Computed values

* rhombohedral Gd3ScO6 (space group No. 148): r2SCAN meta-GGA 1D u_rms(Gd) at 0 K 0.030 angstrom, 1D u_rms(Sc) at 0 K 0.040 angstrom, 1D u_rms(O) at 0 K 0.055 angstrom
* garnet-type Li3Nd3W2O12: r2SCAN meta-GGA 1D u_rms(Li) at 0 K 0.076 angstrom, 1D u_rms(Nd) at 0 K 0.032 angstrom, 1D u_rms(W) at 0 K 0.028 angstrom, 1D u_rms(O) at 0 K 0.054 angstrom
* trigonal Tm2O2S (space group No. 164): r2SCAN meta-GGA 1D u_rms(Tm) at 0 K 0.029 angstrom, 1D u_rms(O) at 0 K 0.052 angstrom, 1D u_rms(S) at 0 K 0.047 angstrom
* CaCuGeO4·H2O (space group P21/c): r2SCAN meta-GGA 1D u_rms(Ca) at 0 K 0.047 angstrom, 1D u_rms(Cu) at 0 K 0.041 angstrom, 1D u_rms(Ge) at 0 K 0.036 angstrom, 1D u_rms(O) at 0 K 0.060 angstrom, 1D u_rms(H) at 0 K 0.127 angstrom
* monoclinic HfTi5N5 (space group No. 12): r2SCAN meta-GGA 1D u_rms(Hf) at 0 K 0.026 angstrom, 1D u_rms(Ti) at 0 K 0.039 angstrom, 1D u_rms(N) at 0 K 0.049 angstrom
* tetragonal ThRu2Si2 (space group No. 139): r2SCAN meta-GGA 1D u_rms(Th) at 0 K 0.030 angstrom, 1D u_rms(Ru) at 0 K 0.032 angstrom, 1D u_rms(Si) at 0 K 0.045 angstrom
* 4H-SnS2 (space group P63mc): r²SCAN+rVV10 1D u_rms(Sn) at 0 K 0.039 angstrom, 1D u_rms(S) at 0 K 0.051 angstrom
* Sr3Y(BO3)3 (space group R-3): r2SCAN meta-GGA 1D u_rms(Sr) at 0 K 0.042 angstrom, 1D u_rms(Y) at 0 K 0.036 angstrom, 1D u_rms(B) at 0 K 0.054 angstrom, 1D u_rms(O) at 0 K 0.063 angstrom
* monoclinic La2CoTiO6 (space group No. 14): r²SCAN+U 1D u_rms(La) at 0 K 0.034 angstrom, 1D u_rms(Co) at 0 K 0.039 angstrom, 1D u_rms(Ti) at 0 K 0.038 angstrom, 1D u_rms(O) at 0 K 0.058 angstrom
* tetragonal BeS (space group No. 136): r2SCAN meta-GGA 1D u_rms(Be) at 0 K 0.067 angstrom, 1D u_rms(S) at 0 K 0.048 angstrom
* tetragonal La3Si6N11 (space group No. 100): r2SCAN meta-GGA 1D u_rms(La) at 0 K 0.032 angstrom, 1D u_rms(Si) at 0 K 0.038 angstrom, 1D u_rms(N) at 0 K 0.052 angstrom
* Sr4GaTaO8 (space group Cmmm): r2SCAN meta-GGA 1D u_rms(Sr) at 0 K 0.040 angstrom, 1D u_rms(Ga) at 0 K 0.035 angstrom, 1D u_rms(Ta) at 0 K 0.026 angstrom, 1D u_rms(O) at 0 K 0.060 angstrom
* PaS2I (space group Pmmn): r²SCAN+rVV10 1D u_rms(Pa) at 0 K 0.030 angstrom, 1D u_rms(S) at 0 K 0.051 angstrom, 1D u_rms(I) at 0 K 0.046 angstrom
* Ca2SeS (space group P4/mmm): r2SCAN meta-GGA 1D u_rms(Ca) at 0 K 0.052 angstrom, 1D u_rms(Se) at 0 K 0.042 angstrom, 1D u_rms(S) at 0 K 0.054 angstrom
* orthorhombic Y3Pd (space group No. 62): r2SCAN meta-GGA 1D u_rms(Y) at 0 K 0.044 angstrom, 1D u_rms(Pd) at 0 K 0.045 angstrom
* Rb6OBr4 (space group R-3c): r²SCAN+rVV10 1D u_rms(Rb) at 0 K 0.055 angstrom, 1D u_rms(O) at 0 K 0.070 angstrom, 1D u_rms(Br) at 0 K 0.059 angstrom
* CoNi8 (space group I4/mmm): r2SCAN meta-GGA 1D u_rms(Co) at 0 K 0.039 angstrom, 1D u_rms(Ni) at 0 K 0.038 angstrom
* AgCuZnSnSe4 (space group I-4): r²SCAN+rVV10 1D u_rms(Ag) at 0 K 0.054 angstrom, 1D u_rms(Cu) at 0 K 0.056 angstrom, 1D u_rms(Zn) at 0 K 0.050 angstrom, 1D u_rms(Sn) at 0 K 0.040 angstrom, 1D u_rms(Se) at 0 K 0.045 angstrom
* tetragonal CoGaAlO4 (space group No. 76): r²SCAN+U 1D u_rms(Co) at 0 K 0.038 angstrom, 1D u_rms(Ga) at 0 K 0.034 angstrom, 1D u_rms(Al) at 0 K 0.042 angstrom, 1D u_rms(O) at 0 K 0.050 angstrom
* tetragonal Ti2Ni2Sn (space group No. 136): r2SCAN meta-GGA 1D u_rms(Ti) at 0 K 0.044 angstrom, 1D u_rms(Ni) at 0 K 0.041 angstrom, 1D u_rms(Sn) at 0 K 0.034 angstrom
* rock-salt SrSe (space group No. 225): r²SCAN+rVV10 1D u_rms(Sr) at 0 K 0.043 angstrom, 1D u_rms(Se) at 0 K 0.044 angstrom
* MoRu3 (space group Pmm2): r2SCAN meta-GGA 1D u_rms(Mo) at 0 K 0.033 angstrom, 1D u_rms(Ru) at 0 K 0.031 angstrom
* orthorhombic YSc2N3 (space group No. 71): r2SCAN meta-GGA 1D u_rms(Y) at 0 K 0.032 angstrom, 1D u_rms(Sc) at 0 K 0.041 angstrom, 1D u_rms(N) at 0 K 0.055 angstrom
* monoclinic ScWN3 (space group No. 11): r2SCAN meta-GGA 1D u_rms(Sc) at 0 K 0.041 angstrom, 1D u_rms(W) at 0 K 0.026 angstrom, 1D u_rms(N) at 0 K 0.054 angstrom